{"formula": "BaRu2O6", "sg": "#162", "case": "T = 600 K", "xc": "r²SCAN", "Λ_median of heat-carrying phonons [nm]": 6.4, "median speed of heat-carrying phonons [km s⁻¹]": 2.5, "median τ_ph (heat carriers) [ps]": 3.3}
{"formula": "NdHO", "sg": "#129", "case": "T = 600 K", "xc": "r²SCAN", "50% quantile of the κ_L-weighted phonon frequency distribution for a 100 nm grain size [cm-1]": 72, "90% quantile of the κ_L-weighted phonon frequency distribution for a 100 nm grain size [cm-1]": 154}
{"formula": "YScN2", "sg": "#123", "xc": "HSE", "optical dielectric constant": 8.42, "refractive index (RI)": 2.90, "birefringence": 0.032, "R (below E_g)": 0.238, "electronic contribution to the polarizability [Å³ per formula unit]": 8.93}
{"formula": "double perovskite CaMnTi2O6", "sg": "#105", "xc": "r2SCAN+U", "energy above hull (E_hull) [meV/atom]": 14, "mass per unit volume [g/cc]": 4.41}
{"formula": "CsSmCdTe3", "sg": "#63", "xc": "r2SCAN+rVV10", "rms vibrational amplitude of Cs in the a direction at 298 K [Å]": 0.149, "root mean square displacement (RMSD) of Cs along the crystallographic b axis at 298 K [Å]": 0.146, "square root of the c-axis mean-square displacement (MSD) of Cs at 298 K [Å]": 0.192, "rms vibrational amplitude of Sm in the a direction at 298 K [Å]": 0.104, "root mean square displacement (RMSD) of Sm along the crystallographic b axis at 298 K [Å]": 0.139, "square root of the c-axis mean-square displacement (MSD) of Sm at 298 K [Å]": 0.108}
{"formula": "BaTb2ZnO5", "sg": "#62", "xc": "r²SCAN", "rms vibrational amplitude of Zn in the a direction at 298 K [Å]": 0.076, "root mean square displacement (RMSD) of Zn along the crystallographic b axis at 298 K [Å]": 0.076, "square root of the c-axis mean-square displacement (MSD) of Zn at 298 K [Å]": 0.065, "rms vibrational amplitude of O in the a direction at 298 K [Å]": 0.083, "root mean square displacement (RMSD) of O along the crystallographic b axis at 298 K [Å]": 0.086, "square root of the c-axis mean-square displacement (MSD) of O at 298 K [Å]": 0.086}
{"formula": "MnCrF5", "sg": "#15", "xc": "r2SCAN+U", "Mn-projected mean phonon frequency [cm-1]": 193, "Cr-projected mean phonon frequency [cm-1]": 347, "F-projected mean phonon frequency [cm-1]": 292}
{"formula": "Sb2TeS2", "sg": "#160", "xc": "r2SCAN and r2SCAN+rVV10", "maximum Pockels coefficient r_max [pm/V]": 25.0, "max. electro-optic FOM (n³r) [pm/V]": 2207, "maximum electro-optic figure of merit n³r/ε (ε along the field) [pm/V]": 27.4}